Simulation summary

r2SCAN meta-GGA run on low-density amorphous InGaZnO4 (5.53 g/cm³), O atom (bonded to 2 Ga and 1 Zn; 3.26 Å from the defect) at interstitial H (charge -1; as H on metal; nearest metals Zn at 1.6 Å, Zn at 2.0 Å, Zn at 2.6 Å, Ga at 3.1 Å and Ga at 3.2 Å) (remark: such values missed their lab check; a learned potential made the glass; usually not the lowest form at this charge) finished: quadrupole coupling C_Q of ¹⁷O = 4.80 MHz, field-gradient asymmetry η = 0.36